With r2SCAN, we obtain for Al<sub>2</sub>Pd<sub>8</sub>Te in #12 a real permittivity ε′ at 633 nm of -3.8 and an imaginary part of the dielectric function at 633 nm of 18.